DFT results

Task: estimate the r2SCAN with semicore states result for an O atom (bonded to 1 In, 1 Ga and 2 Zn at 1.85 to 2.17 Å) in amorphous-phase InGaZnO<sub>4</sub> (quenched structure 2, no defects) (remark: such values missed their lab check; a learned potential made the glass).
Answer: electric quadrupole coupling constant C_Q of the O-17 nucleus -1.96 MHz